First-principles data

| Formula | Symmetry | Method | Result |
|---|---|---|---|
| PdIn | Pm-3m | PBEsol | logarithmic average phonon frequency ω_log 8.4 meV; clean-limit London penetration depth 31 nm; coherence length ξ of the defect-free superconductor 1160 nm; superconducting gap variation over the Fermi surface 73 %; λ⟨ω²⟩ 54 meV² |
| MgRa2 | #139 | PBEsol | logarithmic average phonon frequency ω_log 7.0 meV; λ⟨ω²⟩ 34 meV² |